[HISS] In on Si's site near the interface of amorphous SiO2 on amorphous InGaZnO4, 5.5 Å into the amorphous SiO2 from interface 1, at a site bonded to 4 O (remark: one site in one model; the same calculation in HSE06 missed its lab check): 0/-1 CTL referenced to the VBM of amorphous InGaZnO4 = 1.33 eV